{"formula": "substitutional Zn at the Al site 4.9 Å below the Al/Sc-terminated Al3Sc(111) surface", "xc": "BEEF-vdW on rescaled rev-vdW-DF2 geometries", "remark": "the same calculation in rev-vdW-DF2 missed its lab check on pure metals", "energy to replace one aluminum atom with zinc using the elemental solids as reservoirs [eV]": 0.18}